Simulation summary

| Formula | Theory | Remark | Standard deviation over sites of the lowest single-hop barrier (charge 0, the O-O bond passes to another pair of O) [eV] |
|---|---|---|---|
| oxygen interstitial in a-InGaZnO4 | DD-PBE0 | a learned potential made the glass; not checked against measurements; it may sooner change its charge at most sites; a lower hop is often missed | 0.20 |